[LAK on r2SCAN geometries] amorphous InGaZnO4 of low density (4.75 g/cm³), O atom (bonded to 1 In and 3 Zn; 3.09 Å from the defect) at interstitial H (charge -1; as H on metal; nearest metals In at 1.9 Å, In at 1.9 Å, Ga at 3.2 Å, Ga at 3.2 Å and Zn at 3.3 Å) (remark: such values missed their lab check; a learned potential made the glass; usually not the lowest form at this charge; includes a lasting rearrangement of the glass): quadrupole coupling C_Q of ¹⁷O = 2.73 MHz